CoNi6Pd (P4/mmm)
functional: r2SCAN
CIELAB lightness L*: 87
colour parameter a*: 0.00
CIELAB yellow-blue coordinate b*: 3
CIELAB chroma C*: 3

CaAgSn (P-6m2, No. 187)
functional: r2SCAN
CIELAB lightness L*: 81
colour parameter a*: -3
CIELAB yellow-blue coordinate b*: 0.00
CIELAB chroma C*: 3

YCu2GaGe (P4/nmm, No. 129)
functional: r2SCAN
CIELAB lightness L*: 74
colour parameter a*: 0.00
CIELAB yellow-blue coordinate b*: 2
CIELAB chroma C*: 2

Sr2Ir3PdGa4 (P-4m2, No. 115)
functional: r2SCAN
CIELAB lightness L*: 81
colour parameter a*: 1
CIELAB yellow-blue coordinate b*: 3
CIELAB chroma C*: 3

Ti3ZnC (Cmcm)
functional: r2SCAN
CIELAB lightness L*: 73
colour parameter a*: 1
CIELAB yellow-blue coordinate b*: 2
CIELAB chroma C*: 2

La2MgIr3Al4 (P-4m2)
functional: r2SCAN
CIELAB lightness L*: 77
colour parameter a*: 3
CIELAB yellow-blue coordinate b*: -3
CIELAB chroma C*: 4

MnCo (Pm-3m, No. 221)
functional: r2SCAN
CIELAB lightness L*: 74
colour parameter a*: -1
CIELAB yellow-blue coordinate b*: -8
CIELAB chroma C*: 9

ZrTi2S (Pnma, No. 62)
functional: r2SCAN
CIELAB lightness L*: 79
colour parameter a*: 1
CIELAB yellow-blue coordinate b*: 0.00
CIELAB chroma C*: 1

MnPd3 (I4/mmm)
functional: r2SCAN
CIELAB lightness L*: 82
colour parameter a*: -1
CIELAB yellow-blue coordinate b*: -1
CIELAB chroma C*: 1

MgCu2In2 (P-3m1, No. 164)
functional: r2SCAN
CIELAB lightness L*: 84
colour parameter a*: -3
CIELAB yellow-blue coordinate b*: -6
CIELAB chroma C*: 6

La3CuAl3Sn2 (P-62m, No. 189)
functional: r2SCAN
CIELAB lightness L*: 80
colour parameter a*: -1
CIELAB yellow-blue coordinate b*: 3
CIELAB chroma C*: 3

YNiRuGe2 (I-4m2)
functional: r2SCAN
CIELAB lightness L*: 71
colour parameter a*: 7
CIELAB yellow-blue coordinate b*: 1
CIELAB chroma C*: 7

LaScMgIn (F-43m)
functional: r2SCAN
CIELAB lightness L*: 79
colour parameter a*: 5
CIELAB yellow-blue coordinate b*: 0.00
CIELAB chroma C*: 5

La6Zn5Sn (Cmmm, No. 65)
functional: r2SCAN
CIELAB lightness L*: 82
colour parameter a*: -3
CIELAB yellow-blue coordinate b*: 6
CIELAB chroma C*: 6

CaAu2Al2 (P4/nmm, No. 129)
functional: r2SCAN
CIELAB lightness L*: 85
colour parameter a*: 1
CIELAB yellow-blue coordinate b*: 1
CIELAB chroma C*: 2

ZrAgSi (P-6m2)
functional: r2SCAN
CIELAB lightness L*: 76
colour parameter a*: -1
CIELAB yellow-blue coordinate b*: 3
CIELAB chroma C*: 3

CdBiSb (C2/m, No. 12)
functional: r2SCAN+rVV10
CIELAB lightness L*: 92
colour parameter a*: 0.00
CIELAB yellow-blue coordinate b*: 3
CIELAB chroma C*: 3

GdRh2Si2 (I4/mmm, No. 139)
functional: r2SCAN
CIELAB lightness L*: 77
colour parameter a*: -3
CIELAB yellow-blue coordinate b*: 9
CIELAB chroma C*: 10

La2Pd4InSn3 (P-4m2, No. 115)
functional: r2SCAN
CIELAB lightness L*: 77
colour parameter a*: -2
CIELAB yellow-blue coordinate b*: 21
CIELAB chroma C*: 21

Y4GeSbSe2 (P2/m, No. 10)
functional: r2SCAN+rVV10
CIELAB lightness L*: 65
colour parameter a*: 1
CIELAB yellow-blue coordinate b*: 1
CIELAB chroma C*: 1

Zr2AlSn3 (Amm2, No. 38)
functional: r2SCAN
CIELAB lightness L*: 77
colour parameter a*: 0.00
CIELAB yellow-blue coordinate b*: -1
CIELAB chroma C*: 1

CuAg5 (Cm)
functional: r2SCAN
CIELAB lightness L*: 92
colour parameter a*: 3
CIELAB yellow-blue coordinate b*: 10
CIELAB chroma C*: 10

TiGaGe (Cmcm, No. 63)
functional: r2SCAN
CIELAB lightness L*: 78
colour parameter a*: -3
CIELAB yellow-blue coordinate b*: 2
CIELAB chroma C*: 3

ScGaTe2 (R-3m, No. 166)
functional: r2SCAN+rVV10
CIELAB lightness L*: 74
colour parameter a*: -1
CIELAB yellow-blue coordinate b*: -2
CIELAB chroma C*: 2